DFT results

## Ca2Pd3Si5 in Ibam
r²SCAN results
mean Bader charge (Ca): 1.40 e
mean Bader charge (Pd): -1.05 e
mean Bader charge (Si): 0.07 e

## Co3Ni4Pt2 in C2/m
r²SCAN results
computed band gap: 0.00 eV